Calculated properties

tetragonal Ti2Te [I4/mmm], neutral H_i defect, 27-atom cell
functional: HSE06
density of states within about 0.4 eV of the Fermi level: 0.548 states/eV per atom

La5YP2S4 [P1]
functional: r2SCAN
density of states within about 0.4 eV of the Fermi level: 0.424 states/eV per atom
energy of mixing from Y3PS2 and La3PS2 in the C2/m structure: 9.402 meV/atom

tetragonal PtPd6Cu [P4/mmm], neutral Cu_Pt defect, 32-atom cell
functional: r2SCAN
density of states within about 0.4 eV of the Fermi level: 1.330 states/eV per atom

hexagonal Hf3C2Sb [P6_3/mmc]
functional: optB88-vdW
density of states within about 0.4 eV of the Fermi level: 0.346 states/eV per atom

Mn8In [I4/mmm]
functional: r2SCAN
density of states within about 0.4 eV of the Fermi level: 1.052 states/eV per atom

Hf4NbC5 [C2/m], neutral Hf vacancy (site 2 of 2), 30-atom cell
functional: TM
density of states within about 0.4 eV of the Fermi level: 0.240 states/eV per atom

tetragonal LaIr2Ga2 [I4/mmm], neutral La_Ga defect, 25-atom cell
functional: r2SCAN
density of states within about 0.4 eV of the Fermi level: 0.395 states/eV per atom

cubic V3Mo5 [Im-3m], neutral Vac_Mo defect (next to 8 Mo), 32-atom cell
functional: PBEsol
density of states within about 0.4 eV of the Fermi level: 0.772 states/eV per atom